Computed values

compound; space group; system; theory; density of states within about 0.2 eV of the Fermi energy [states/eV per atom]
Sn4Ni3; No. 166; -; optB86b-vdW; 0.385
Mo2WO8; No. 164; free-standing 2D crystal, 1-layer; r2SCAN; 0.247
Al3Ga2IrSc3; No. 189; -; MGGAC; 0.312
NiPtTa4 (101) surface; No. 124; 3.9 Å thick; PBEsol; 1.181